Compound	Space group	System	Theory	Remark	Result
Pd₆Ge₂Bi(0001) surface	P6̄2m	-	r²SCAN	on the Pd3Bi side of (0001), next to Pd	dissociative adsorption barrier of gas-phase H₂ (r2SCAN) 0.41 eV; kinetic barrier to dissociation of surface-bound H₂ with the r2SCAN meta-GGA 0.53 eV; energy of the H₂ dissociation transition state with the r2SCAN functional 0.41 eV; final-state energy for H₂ dissociation onto adjacent sites (r2SCAN) 0.27 eV
CsTa₁₃GaBi₄(001) surface	Pmmm	-	r²SCAN	on (001), nearest to Bi and Ta	dissociative adsorption barrier of gas-phase H₂ (r2SCAN) 1.91 eV; energy of the H₂ dissociation transition state with the r2SCAN functional 1.91 eV
Ni26Bi15S16	Pm	(001) surface	r²SCAN	on the Ni5S8 side of (001), nearest to Ni	dissociative adsorption barrier of gas-phase H₂ (r2SCAN) 0.13 eV; energy of the H₂ dissociation transition state with the r2SCAN functional 0.13 eV
Sc₅Tl₂B₈(0001) surface	R3̄m	-	r²SCAN	on (0001), next to Tl	dissociative adsorption barrier of gas-phase H₂ (r2SCAN) 1.59 eV; energy of the H₂ dissociation transition state with the r2SCAN functional 1.59 eV; final-state energy for H₂ dissociation onto adjacent sites (r2SCAN) 1.04 eV
Sc₄TeS₂(130) surface	Cmcm	-	the study of a molecule's splitting in DFT (r2SCAN, on a path from the gas that only a learned potential relaxed)	on (130)	dissociative adsorption barrier of gas-phase H₂ (r2SCAN) 0 eV
ZrPt2Sn3	P-4m2	(001) surface	r²SCAN	on (001), next to Pt	dissociative adsorption barrier of gas-phase H₂ (r2SCAN) 0.13 eV; energy of the H₂ dissociation transition state with the r2SCAN functional 0.13 eV; final-state energy for H₂ dissociation onto adjacent sites (r2SCAN) 0.05 eV
Y₉RhTe₈(21̄1̄6) surface	R3̄	-	r²SCAN	on (2−1−16), with the saddle 0.08 eV below the gas	dissociative adsorption barrier of gas-phase H₂ (r2SCAN) 0 eV
Sm₂Mg₂NiCuBi₄(011̄8) surface	R3m	-	r²SCAN	on the second side of (01−18), with the saddle 0.56 eV below the gas	dissociative adsorption barrier of gas-phase H₂ (r2SCAN) 0 eV
ScGa₂O₂(0001) surface	R3̄m	-	r²SCAN	on (0001), nearest to Ga	dissociative adsorption barrier of gas-phase H₂ (r2SCAN) 1.05 eV; energy of the H₂ dissociation transition state with the r2SCAN functional 1.05 eV
SnSe2	Fdd2	(110) surface	r²SCAN	on (110), next to Se	dissociative adsorption barrier of gas-phase H₂ (r2SCAN) 0.98 eV; energy of the H₂ dissociation transition state with the r2SCAN functional 0.98 eV; final-state energy for H₂ dissociation onto adjacent sites (r2SCAN) -0.01 eV
MgZn₂O₃(101̄0) surface	P6₃mc	-	r²SCAN	on (10−10), nearest to O and Zn	dissociative adsorption barrier of gas-phase H₂ (r2SCAN) 0.05 eV; kinetic barrier to dissociation of surface-bound H₂ with the r2SCAN meta-GGA 0.28 eV; energy of the H₂ dissociation transition state with the r2SCAN functional 0.05 eV